DFT results

1. GaAl6As6Sb (Cm), neutral Al-on-As antisite (site 2 of 6), 42-atom cell, from the pure elements: vdW-DF2 (remark: doubtful: it includes the strain energy of another functional's geometry) defect formation energy 3.07 eV
2. tetragonal Pd3NiS4 (P4_2/m), V_Ni^0 defect, relative to the pure elements, supercell of 32 atoms: r2SCAN+rVV10 defect formation energy 2.69 eV
3. Pb5ZnS5Te (P1), neutral S vacancy (site 1 of 5), 24-atom cell, from the pure elements: MS0 (remark: doubtful: it includes the strain energy of another functional's geometry) defect formation energy 1.93 eV
4. C15 LuRh2 (Fd-3m), neutral N interstitial, 24-atom cell, Lu-rich: HSE06 (remark: doubtful: it includes the strain energy of another functional's geometry) defect formation energy 0.99 eV
5. PdBiSe (P213), neutral H interstitial, 24-atom cell, from the pure elements: HSE06 (remark: doubtful: it includes the strain energy of another functional's geometry) defect formation energy 0.72 eV
6. Ga8NP7 (R3), neutral Ga vacancy (site 4 of 4), 32-atom cell, from the pure elements: PBEsol defect formation energy 3.52 eV
7. triclinic HfZrTiPd4As4 (P1), V_Pd^0 defect (site 4 of 4), relative to the pure elements, supercell of 33 atoms: SG4 (remark: doubtful: it includes the strain energy of another functional's geometry) defect formation energy 1.37 eV
8. trigonal K3TiNb2O9 (P-3m1), O_i^0 defect, relative to the pure elements, supercell of 30 atoms: MACE-MPA-0 (machine-learned potential) defect formation energy 0.90 eV
9. TaNbMoMn (F-43m), neutral Mn-on-Mo antisite, 32-atom cell, from the pure elements: LDA (remark: doubtful: it includes the strain energy of another functional's geometry) defect formation energy 0.19 eV
10. cubic RhPd7 (Fm-3m), B_i^0 defect, 32-atom simulation cell, Rh-rich chemical potentials: PBEsol defect formation energy -0.99 eV
11. orthorhombic La5PdCu2 (Fmmm), Cu_Pd^0 defect, relative to the pure elements, supercell of 32 atoms: SG4 (remark: doubtful: it includes the strain energy of another functional's geometry) defect formation energy 1.33 eV
12. orthorhombic Hf2Zn3In (Fmmm), V_Hf^0 defect (next to 2 Hf, 4 In and 8 Zn), relative to the pure elements, supercell of 36 atoms: N12 (remark: doubtful: it includes the strain energy of another functional's geometry) defect formation energy 2.21 eV
13. Sn2Si6C7Ge (R3m), neutral Sn vacancy (site 1 of 2), 48-atom cell, from the pure elements: PBEsol defect formation energy 4.14 eV
14. CaGa2O4 (Fd-3m), neutral Ga vacancy, 28-atom cell, from the pure elements: r2SCAN+D3(BJ) defect formation energy 9.52 eV
15. trigonal MgBeZnTe3 (P3m1), V_Te^0 defect (next to 3 Be and 1 Zn), relative to the pure elements, supercell of 24 atoms: PBEsol+D4+SOC defect formation energy 3.49 eV
16. Ga4PAsSb2 (Amm2), neutral Ga vacancy (next to 1 As, 1 P and 2 Sb), 32-atom cell, from the pure elements: r2SCAN (remark: doubtful) defect formation energy 2.70 eV
17. tetragonal Y4FeZn3 (P4/mmm), Zn_Y^0 defect (8-fold site), relative to the pure elements, supercell of 32 atoms: PBEsol defect formation energy 0.68 eV
18. monoclinic Sn2Si4C3Ge3 (Pm), V_Si^0 defect (site 3 of 4), relative to the pure elements, supercell of 24 atoms: PET-MAD-S 1.6 (machine-learned potential) defect formation energy 0.00 eV
19. tetragonal ZnTiN2 (I-42d), F_i^0 defect, relative to the pure elements, supercell of 40 atoms: HSE06 (remark: doubtful: it includes the strain energy of another functional's geometry) defect formation energy 0.83 eV
20. monoclinic Ag5Al7 (Pm), C_i^0 defect, 24-atom simulation cell, Al-rich chemical potentials: HSE06 (remark: doubtful: it includes the strain energy of another functional's geometry) defect formation energy 1.44 eV
21. trigonal In5GaAs6 (P3m1), V_As^0 defect (site 3 of 6), relative to the pure elements, supercell of 36 atoms: LDA (remark: doubtful: it includes the strain energy of another functional's geometry) defect formation energy 2.55 eV
22. cubic HfMoCr4 (F-43m), V_Hf^0 defect, relative to the pure elements, supercell of 24 atoms: BEEF-vdW defect formation energy 4.07 eV
23. rhombohedral YNbNi2Sn2 (R3m), Sn_i^0 defect, relative to the pure elements, supercell of 24 atoms: r2SCAN defect formation energy 2.83 eV
24. monoclinic ordered CdS0.5Se0.5 (Pm), Li_i^0 defect, relative to the pure elements, supercell of 24 atoms: r2SCAN+D3(BJ) (remark: doubtful: it includes the strain energy of another functional's geometry) defect formation energy -0.37 eV
25. TiCoAl (Cmcm), neutral Ti-on-Al antisite, 36-atom cell, from the pure elements: r2SCAN+rVV10 defect formation energy 0.95 eV
26. trigonal CoAl3 (P-3m1), V_Al^0 defect (3-fold site), 36-atom simulation cell, Al-rich chemical potentials: r2SCAN defect formation energy 1.44 eV
27. trigonal La2Pd6Zn (P-3m1), V_Pd^0 defect, relative to the pure elements, supercell of 27 atoms: r2SCAN defect formation energy 1.48 eV
28. monoclinic YPt3P (Pm), Y_i^0 defect, relative to the pure elements, supercell of 30 atoms: rev-vdW-DF2 (remark: doubtful: it includes the strain energy of another functional's geometry) defect formation energy 0.93 eV
29. monoclinic YSc3Al4N8 (Cm), V_N^0 defect (site 6 of 8), relative to the pure elements, supercell of 48 atoms: r2SCAN defect formation energy 4.49 eV
30. Rh3PtGa2 (P2/m), neutral Pt vacancy, 24-atom cell, from the pure elements: PET-OMat-S (machine-learned potential) defect formation energy 1.59 eV
31. tetragonal Zr2MnZn (P4/mmm), V_Mn^0 defect, relative to the pure elements, supercell of 32 atoms: r2SCAN defect formation energy 0.63 eV
32. orthorhombic Rb2PdSSe (Imm2), V_Pd^0 defect, relative to the pure elements, supercell of 35 atoms: r2SCAN+D3(BJ) defect formation energy 2.62 eV